1. clean Ir(111) surface, band of the antisymmetric C-H stretch of CH2 bonded to two C (2 modes per cell) at the reacting site after the step Ru(EtCp)2 → C14H17Ru* + H* (Ru(EtCp)2 dissociates at a C-H bond of an ethyl's CH3), A_cell = 1.0 nm²: GGA-PBEsol (remark: the product may have lower forms) mean length of the stretching bonds 1.109 Å
2. Cu (space group Fm-3m), Mg-P pair (Mg on Cu's site and P on Cu's site), 108-site supercell, 3.58 Å apart, on lattice sites 3.57 Å apart, sharing 4 host neighbours: r2SCAN meta-GGA (remark: this method missed its lab check on indium's pairs in Cu and Ag; may not be converged with the k-mesh) binding energy (positive if they attract) -0.009 eV
3. fluorinated α-Al2O3 (0001) surface with an F coverage of 10.2 nm⁻², reaction Al(dmae)2* + F* → Al vacancy + AlF(dmae)2(g) (dmae = 2-dimethylaminoethoxide) at a top Al atom (originally bonded to 3 F and 3 O), reconstructed surface, 1.37 nm² cell: ωB97M-V//r²SCAN+rVV10 (remark: not checked against measurements; the surface has many rebuilt forms, and lower ones may exist) desorption energy of the etch product 6.60 eV
4. zinc blende GaP (space group F-43m), vacancy-S pair (V_Ga–S_P), charge state 0, S = 1, approximately C_3v symmetry: r²SCAN on HSE06 geometries net spin on all the Ga atoms 0.15 electrons, net spin on all the P atoms 1.84 electrons, net spin on all the S atoms 0.01 electrons
5. Cl at the (11-24)[1-100] symmetric tilt grain boundary in hcp Ru, substituting on the most compressed Ru site, one solute atom per 0.65 nm²: r2SCAN meta-GGA (remark: this method missed its lab check) segregation energy from a substitutional site in bulk Ru (negative if bound) -0.58 eV
6. amorphous oxide with a metal composition of In:Ga:Zn = 2:1:3, Zn atom (bonded to 4 O; to 5 O without the defect; 2.51 Å from the defect) at an O vacancy holding two H (charge +2; as one H on metal and a hydroxyl; the missing O was bonded to 2 In and 2 Zn; nearest metals In at 2.1 Å, In at 2.2 Å, Zn at 2.6 Å, Zn at 3.1 Å and Zn at 3.2 Å): r2SCAN meta-GGA (remark: not checked against measurements; a learned potential made the glass; without the cell's charged background, about 0.2 eV higher per unit of positive charge; with the core hole its sign may differ) initial-state Zn 1s binding-energy shift (relative to its element's mean in the defect-free film) 0.51 eV, initial-state Zn 1s binding-energy shift (relative to the same atom without the defect) 0.49 eV
7. rutile GeO2, Ca on the Ge site (Ca_Ge): r²SCAN with HSE06 band edges + a polaron self-interaction correction zero phonon line (electron capture at charge -1) 2.40 eV, relaxation energy (electron capture at charge -1) 1.14 eV, mean phonon energy (electron capture at charge -1) 65 meV, lower bound on the Huang Rhys factor (electron capture at charge -1) 17.6, classical barrier to nonradiative capture (electron capture at charge -1) 0.35 eV, emission width at 300 K (electron capture at charge -1) 0.69 eV
8. α-cristobalite SiO2(101) surface with 4.9 single silanol groups per nm², band of the bend of OH bonded to Si (mixed with the motion of the slab's own bonds; Si-O stretch of OH bonded to Si; 2 modes per cell) at the reacting site before the step O-HfCl3* + H2O2 → O-HfCl2(OOH)* + HCl (earlier: HfCl4 binds at O-H and loses Cl as HCl), A_cell = 1.6 nm²: r²SCAN+rVV10 (remark: such values missed their lab check in r2SCAN+rVV10; less sure, as it couples to atoms that were held) harmonic wavenumber (intensity-weighted mean) 864 cm-1
9. Si2H6* → 2 SiH3* reaction on silicon-terminated Mo3Si(110) carrying a 3.7 nm⁻² PF3 precoverage, lateral cell area: 1.35 nm²: harmonic transition-state theory on r²SCAN+rVV10//rev-vdW-DF2 (remark: the same calculation in rev-vdW-DF2 missed its lab check on clean surfaces' barriers; the layer rearranges into a higher form than its reference, and a lower one may exist; the saddle is mainly another motion than the bond's breaking) log10 of the forward rate constant in s⁻¹ (200 °C) 10.9, log10 of the forward rate constant in s⁻¹ (300 °C) 11.1, log10 of the forward rate constant in s⁻¹ (400 °C) 11.3, log10 of the backward rate constant in s⁻¹ (300 °C, per site at unit coverages) 5.6, log10 of the reaction probability per collision from the gas (300 °C, if the layer doesn't block it) 0.0
10. Rh(acac)(CO)2 on Rh(211) at a precoverage of 11.2 H per nm², 1.78 nm² cell, acac: acetylacetonate: rev-vdW-DF2 net Bader charge on the adsorbate -0.51 e, work function change on adsorption -0.41 eV, highest harmonic wavenumber of the adsorbate 3075 cm-1
11. Ga vacancy (V_Ga) near the Al2O3/Ga-terminated GaAs(001) interface, 9.0 Å into the GaAs from interface 2, the lower cation-terminated (001) face of GaAs against Al2O3, at a site bonded to 4 As: HISS (remark: one site in one model; the same calculation in HSE06 missed its lab check) transition level above valence band of GaAs (-2/-3) 0.91 eV
12. N2H4* + I* → NH2NH* + HI* on the N-terminated ε-TaN(10-11) surface: harmonic transition-state theory on RPBE//rev-vdW-DF2 log10 of the forward rate constant in s⁻¹ (200 °C, per site at unit coverages) -3.0, log10 of the forward rate constant in s⁻¹ (300 °C, per site at unit coverages) -0.2, log10 of the forward rate constant in s⁻¹ (400 °C, per site at unit coverages) 1.8, log10 of the backward rate constant in s⁻¹ (300 °C, per site at unit coverages) 8.4
13. Si grain-boundary diffusion in fcc Al along the Σ5 (210)[001] symmetric tilt boundary: RPBE (remark: the same calculation in r2SCAN missed its lab check) migration barrier of the pair of substitutional Si and a vacancy on Al sites (along [001]) 0.45 eV, migration barrier of the pair of substitutional Si and a vacancy on Al sites (along [1-20]) 0.52 eV, migration barrier of the Si interstitial or interstitialcy (along [001]) 0.46 eV, migration barrier of the Si interstitial or interstitialcy (along [1-20]) 0.81 eV
14. halite-structure MgO with 1 Ti at Mg sites plus 1 Mg vacancy, 16 formula units per cell, most stable configuration found, cell and ions fully relaxed, I4/mmm symmetry: r²SCAN+rVV10 (remark: not checked against measurements) effective coordination number of Ti 5.9, largest displacement of Ti from its ideal site 0.00 Å, largest displacement of O from its ideal site 0.18 Å
15. non-crystalline In-Ga oxide of metal composition In:Ga = 1:5, Ga atom (bonded to 5 O; 3.41 Å from the defect) at an O vacancy with one H 3.2 Å away (charge -1; as H on metal; the missing O was bonded to 3 Ga; the metals nearest to the vacant site are Ga at 1.6 Å, In at 1.8 Å, Ga at 2.1 Å, Ga at 3.1 Å and Ga at 3.4 Å): HSE06 on r²SCAN geometries (remark: such values missed their lab check; a learned potential made the glass; metals trap two of the electrons, and in HSE06 such forms are almost never as stable as charge +1) quadrupole coupling C_Q of ⁷¹Ga 12.8 MHz
16. OH⁻-mediated Sn–O bond scission in the SnO2 model cluster Sn(OH)2F-OSn(OH)3 in water, hydrolysis reaction, 3 additional explicit waters, etchant concentration 1 mol/L: ωB97M-V/C-PCM//B3LYP-D4 (remark: this method missed its lab check; the metal has fewer neighbors than in many solids, so may react far more easily than its film; the metal may hold too few waters; ωB97M-V's barriers on metals are below measured ones; forms with a further bridge, which can be much lower, were left out) Gibbs energy barrier at 25 °C (largest rise from the reactants or any minimum reached first) 46.7 kJ/mol
17. gaseous Pt(OH)(hfac)⁻, doublet, anion of: (hexafluoroacetylacetonato)(hydroxo)platinum: ωB97X-D3(BJ) Hirshfeld charge on the Pt atom 0.04 e, Hirshfeld charge on the hydroxo ligand -0.39 e, Hirshfeld charge on the hexafluoroacetylacetonato ligand -0.66 e, Hirshfeld spin population on the Pt atom 0.83, Hirshfeld spin population on the hydroxo ligand 0.08, Hirshfeld spin population on the hexafluoroacetylacetonato ligand 0.09
18. hydroxylated wurtzite ZnO(0001), with 5.6 bridging OH per nm², surface Zn atom (bonded to 3 O, and to O of the adsorbate; 1.4 Å below the adsorbate-free surface's top heavy atom) beside intact adsorbed iPrOH, coverage 0.92 per nm²: PBEsol ΔSCF on r²SCAN+rVV10 geometries (remark: the slab has an unscreened polarization field; the slab's own field lowers the top's lines by roughly 0.2 eV against the substrate's; its calibration, in a metal, may not carry over; at best metastable, as a reacted form is lower; a bond of the surface opens) core-level Zn 2p3/2 binding energy (from the vacuum level of the adsorbate-free surface, calibrated to one measured line) 1024.19 eV
19. Zr-substituted rutile GeO2 (P42/mnm) ([Zr] = 7.5×10²⁰ cm⁻³, 2.08% of Ge sites), neutral dopants in a periodic supercell, undoped r2SCAN lattice parameters: r2SCAN meta-GGA (remark: not checked against measurements) mean linear lattice strain if the cell were freed 0.270 %, lattice strain along c if the cell were freed 0.318 %, lattice strain perpendicular to c if the cell were freed 0.247 %, linear lattice strain per dopant density 3.62 Å³, computed change in the band gap from the dopants' lattice strain alone -0.115 eV
20. cluster of 5 Zn atoms on graphene, without surface reaction: r²SCAN+rVV10 (remark: this method missed its lab check; a larger cell may hold a lower, longer shape) energy of the heaped or upright form less the flat-lying form -0.41 eV
21. individual zirconium adatom on the surface of monolayer 1T-HfS2: r²SCAN+rVV10 (remark: this method missed its lab check on barriers; may depend on the cell and k-mesh; assumes that the spin changes freely along the path) hopping diffusion barrier in the easiest direction 1.061 eV
22. single Rh adatom at a square-microfacet (A-type) step on the Re(0001) surface: transition-state theory on RPBE with r²SCAN+rVV10's prefactor (remark: the same calculation in r2SCAN+rVV10 missed its lab check on barriers) rate per path of descending the step by a hop (25 °C) 0.50 s⁻¹, rate per path of descending the step by a hop (100 °C) 190 s⁻¹, rate per path of descending the step by a hop (250 °C) 170000 s⁻¹, rate per path of descending the step by a hop (400 °C) 7.2e+06 s⁻¹
23. HfZrO4 (space group Pc), F on O's site next to interstitial H, on the O site with 1 Hf + 2 Zr neighbours at a mean 2.11 Å, net spin 0 μB at charge +2 and 1 μB at charge +1: r2SCAN meta-GGA (remark: one charge is never the lowest (negative U); the pair isn't bound at some charges; the host also self-traps holes; such energies were too low in their lab check) vertical emission energy if radiative (hole capture at charge +1) 3.50 eV
24. H3O⁺-assisted cleavage of the Ga–O bond by HF in water for the GaF2(H2O)-OGa(OH)2(H2O) cluster model of Ga2O3, 3 more waters included explicitly, 1 mol dm⁻³ etchant with its components already associated, metal first takes up the new ligand: PBE0-D3(BJ)/SMD//B3LYP-D4 (remark: this method missed its lab check; the metal has fewer neighbors than in many solids, so may react far more easily than its film; the metal may hold too few waters; ωB97M-V's barriers on metals are below measured ones; forms with a further bridge, which can be much lower, were left out) Gibbs energy barrier at 25 °C (largest rise from the reactants or any minimum reached first) 42.9 kJ/mol, log10 of the Eyring rate per bond in s⁻¹ (25 °C, 1 mol/L of preassociated etchant) 5.3
25. ZrCp(NMe2)3 adsorbed on hydroxylated bixbyite In2O3(111), with 3.4 bridging OH per nm², molecular adsorption, coverage 0.56 nm⁻²: r²SCAN+rVV10 (remark: a bond of the surface opens) shortest bond from adsorbate N to surface In 2.51 Å, shortest bond from adsorbate Zr to surface O 2.13 Å, largest change in Zr-N bond length on adsorption 0.242 Å, largest change in Zr-C bond length on adsorption -0.055 Å, largest change in C-N bond length on adsorption 0.039 Å
26. single Pd adatom on monolayer h-BN: transition-state theory on HSE06//r²SCAN+rVV10 with r²SCAN+rVV10's prefactor (remark: the same calculation in r2SCAN+rVV10 missed its lab check on barriers) rate per path of hopping in the easiest direction (25 °C) 4.6e+09 s⁻¹, rate per path of hopping in the easiest direction (100 °C) 1.5e+10 s⁻¹, rate per path of hopping in the easiest direction (250 °C) 5.4e+10 s⁻¹
27. Pt at the [001] Σ13 (510) symmetric tilt grain boundary in bcc Mo, Γ = 1/0.76 atoms/nm²: RPBE (remark: the same calculation in r2SCAN missed its lab check) segregation energy from a substitutional site in bulk Mo (negative if bound) (most stable site) -1.00 eV
28. monoclinic InGaZnO4 (space group P2/m), O-Hf pair (O_i–Hf_In), cations ordered, In site, first shell of 6 O with mean distance 2.19 Å, m_tot = 1 μB at q = +2 and 0 μB at q = +1: HISS + one-dimensional multiphonon theory with HSE06 coupling (remark: such values missed their lab check badly, and real capture can be far faster) direct multiphonon capture cross-section at 300 K (hole capture at charge +1) 1.4e-19 cm²
29. β-Si3N4(10-10) with 4.5 NH2 and 4.5 NH per nm², band of the Hf-N stretch of N bonded to two C and Hf (mixed with the rock of CH3 bonded to N; 2 modes per cell) at the reacting site after the step N-H* + Hf(NMe2)4 → N-Hf(NMe2)3* + HNMe2, 1.3 nm² cell: r²SCAN+rVV10 (remark: such values missed their lab check in r2SCAN+rVV10; the product may have lower forms; less sure, as it couples to atoms that were held) harmonic wavenumber (intensity-weighted mean) 525 cm-1, harmonic wavenumber with D in place of H 461 cm-1
30. cubic MgZn7Se8 (space group F-43m), interstitial Ta atom (Ta_i), atomically ordered alloy: DD-RSH-CAM (remark: a lower state may be missing; a further charge may be stable; this method missed its lab check) lowest stable charge 0.00 e
31. P21/c monoclinic phase of Hf0.5Zr0.5O2 with N dopants at 3.12% of anion sites and charge-neutralizing O vacancies at 1.56% of sites, -2% biaxial strain relative to the polar phase's (111) plane, lowest-energy orientation for this phase, one Hf16Zr16O61N2 SQS cell: r²SCAN+rVV10 (remark: the monoclinic phase is strongly distorted) mean Born effective charge of Hf 5.17 e, mean Born effective charge of Zr 5.26 e, mean Born effective charge of O -2.63 e, mean Born effective charge of N -3.20 e
32. non-crystalline In-Zn oxide of metal composition In:Zn = 1:5, O atom (bonded to 1 In and 3 Zn; 2.58 Å from the defect) at an O vacancy holding one H (charge -1; as H on metal; the missing O was bonded to 2 In and 1 Zn; nearest metals In at 1.7 Å, Zn at 1.8 Å, In at 2.6 Å, Zn at 2.8 Å and In at 3.0 Å): LAK on r²SCAN geometries (remark: such values missed their lab check; a learned potential made the glass; it may ionize in a larger cell; metals trap two of the electrons, and in HSE06 such forms are almost never as stable as charge +1; the sign means little, as η is near 1) quadrupole coupling C_Q of ¹⁷O -3.02 MHz